Computed values

crystal  space group  case  expt.  theory  result
Ti3Al3C5  P6_3/mmc, hexagonal  -  -  DFT-r2SCAN  density ρ 4.04 g cm⁻³; E_compound − E_competing phases 35 meV/atom; atomization energy per atom 6.31 eV per atom; density of states at the Fermi level 0.11 per eV per atom
AuTi5N4  P6_3/mmc, hexagonal  -  -  DFT-r2SCAN  density ρ 7.42 g cm⁻³; E_compound − E_competing phases 28 meV/atom; atomization energy per atom 6.25 eV per atom; density of states at the Fermi level 0.65 per eV per atom
Zn2GeTe4  I-42m, tetragonal  -  -  r2SCAN+rVV10  density ρ 5.59 g cm⁻³; E_compound − E_competing phases 17 meV/atom; atomization energy per atom 2.78 eV per atom
Zr2Se2S  C2/m  -  -  r2SCAN+rVV10  density ρ 5.64 g cm⁻³; E_compound − E_competing phases 17 meV/atom; atomization energy per atom 5.78 eV per atom; density of states at the Fermi level 0.49 per eV per atom
YCuIn2  I4/mmm  -  -  r2SCAN+rVV10  density ρ 7.54 g cm⁻³; E_compound − E_competing phases 22 meV/atom; atomization energy per atom 3.90 eV per atom; density of states at the Fermi level 0.27 per eV per atom
IrSb2  P2_1/c, monoclinic  -  density 10.98 g/cm³ (300 K)  DFT-r2SCAN  density ρ 10.77 g cm⁻³; E_compound − E_competing phases -75 meV/atom; atomization energy per atom 4.48 eV per atom
Ti3ON  Imm2, orthorhombic  -  -  DFT-r2SCAN  density ρ 5.15 g cm⁻³; E_compound − E_competing phases 56 meV/atom; atomization energy per atom 6.28 eV per atom; density of states at the Fermi level 0.68 per eV per atom
Sc10NS13  Pm, monoclinic  no spin  -  DFT-r2SCAN  density ρ 3.25 g cm⁻³; atomization energy per atom 5.60 eV per atom; density of states at the Fermi level 0.116 per eV per atom
Tl4CdI6  P4/mnc, tetragonal  -  -  r2SCAN+rVV10  density ρ 6.94 g cm⁻³; E_compound − E_competing phases -13 meV/atom; atomization energy per atom 2.48 eV per atom
Cu2HgGeTeSe3  Cm, monoclinic  -  -  r2SCAN+rVV10  density ρ 6.56 g cm⁻³; E_compound − E_competing phases 27 meV/atom; atomization energy per atom 3.18 eV per atom
Sr5Bi3O  Pnma  -  -  DFT-r2SCAN  density ρ 5.73 g cm⁻³; E_compound − E_competing phases 49 meV/atom; atomization energy per atom 3.58 eV per atom; density of states at the Fermi level 0.70 per eV per atom
monoclinic double perovskite Lu2NiMnO6  -  -  -  r2SCAN+U+rVV10  density ρ 8.91 g cm⁻³; E_compound − E_competing phases -22 meV/atom
YIn2Se4  R-3m, rhombohedral  -  -  r2SCAN+rVV10  density ρ 5.16 g cm⁻³; E_compound − E_competing phases 112 meV/atom; atomization energy per atom 4.02 eV per atom; density of states at the Fermi level 0.51 per eV per atom
B3 calcium monotelluride  -  -  CaTe (B1, Fm-3m): density 4.33 g/cm³; CaTe (Fm-3m): cohesive energy 662 kJ/mol (heats of formation)  r2SCAN+rVV10  density ρ 3.19 g cm⁻³; atomization energy per atom 3.96 eV per atom
TlSe-type InGaTe2  -  -  -  DFT-r2SCAN  density ρ 5.90 g cm⁻³; E_compound − E_competing phases 103 meV/atom; atomization energy per atom 2.80 eV per atom
PbTi2O5  Pmmn, orthorhombic  -  -  DFT-r2SCAN  density ρ 5.78 g cm⁻³; E_compound − E_competing phases 39 meV/atom; atomization energy per atom 6.10 eV per atom
La2Mo2O9  P1  -  -  r2SCAN+rVV10  density ρ 5.58 g cm⁻³; E_compound − E_competing phases 26 meV/atom; atomization energy per atom 6.46 eV per atom
Eu2CuH6  I4/mmm, tetragonal  -  -  DFT-r2SCAN  density ρ 6.79 g cm⁻³; E_compound − E_competing phases -37 meV/atom; atomization energy per atom 2.97 eV per atom; density of states at the Fermi level 0.43 per eV per atom
Pr7GaNb8O32  C2, monoclinic  -  -  DFT-r2SCAN  density ρ 5.99 g cm⁻³; E_compound − E_competing phases 47 meV/atom
La2Sn5  Cmmm, orthorhombic  -  -  r2SCAN+rVV10  density ρ 7.38 g cm⁻³; E_compound − E_competing phases -7 meV/atom; atomization energy per atom 4.37 eV per atom; density of states at the Fermi level 0.37 per eV per atom
CsLa2CuSe4  Cmcm, orthorhombic  -  -  r2SCAN+rVV10  density ρ 5.47 g cm⁻³; E_compound − E_competing phases -14 meV/atom; atomization energy per atom 4.85 eV per atom
NaTl3S2  Pmc2_1, orthorhombic  -  -  r2SCAN+rVV10  density ρ 7.25 g cm⁻³; E_compound − E_competing phases 39 meV/atom; atomization energy per atom 2.98 eV per atom
Zr2Ge3  Immm  -  -  DFT-r2SCAN  density ρ 7.07 g cm⁻³; E_compound − E_competing phases 67 meV/atom; atomization energy per atom 5.26 eV per atom; density of states at the Fermi level 0.16 per eV per atom
Nb2S3  P21/m  -  Nb2S3 (phase not stated): density 6 g/cm³ (x-ray)  DFT-r2SCAN  density ρ 5.14 g cm⁻³; E_compound − E_competing phases 80 meV/atom; atomization energy per atom 5.61 eV per atom; density of states at the Fermi level 0.43 per eV per atom
Hf3AlO  Cmcm, orthorhombic  -  -  DFT-r2SCAN  density ρ 11.66 g cm⁻³; E_compound − E_competing phases 54 meV/atom; atomization energy per atom 6.41 eV per atom; density of states at the Fermi level 0.47 per eV per atom
6H hexagonal perovskite Ba3SrTa2O9  -  -  -  DFT-r2SCAN  density ρ 6.74 g cm⁻³; E_compound − E_competing phases -20 meV/atom; atomization energy per atom 6.57 eV per atom
Ca3Al2Ge3O12 garnet  -  -  density 4.37 g/cm³ (garnet, powder, buoyancy in n-octane)  DFT-r2SCAN  density ρ 4.36 g cm⁻³; E_compound − E_competing phases -53 meV/atom; atomization energy per atom 5.74 eV per atom
huntite-type yttrium gallium borate  R32, rhombohedral  -  -  DFT-r2SCAN  density ρ 4.62 g cm⁻³; E_compound − E_competing phases 5 meV/atom; atomization energy per atom 6.17 eV per atom
Sr3In4Al2  Cm, monoclinic  -  -  DFT-r2SCAN  density ρ 5.08 g cm⁻³; E_compound − E_competing phases 20 meV/atom; atomization energy per atom 2.96 eV per atom; density of states at the Fermi level 0.25 per eV per atom
β-stannous selenide  -  -  SnSe (Pnma): density 6.179 g/cm³, cohesive energy 619 kJ/mol (heats of formation)  r2SCAN+rVV10  density ρ 6.21 g cm⁻³; E_compound − E_competing phases 20 meV/atom; atomization energy per atom 3.54 eV per atom
Fe7Ga  I4/mmm  -  -  DFT-r2SCAN  density ρ 8.07 g cm⁻³; E_compound − E_competing phases 3 meV/atom; atomization energy per atom 4.50 eV per atom; density of states at the Fermi level 0.52 per eV per atom
BaPtSi2  Pmmn, orthorhombic  -  -  revTPSS  density ρ 7.30 g cm⁻³; density of states at the Fermi level 0.37 per eV per atom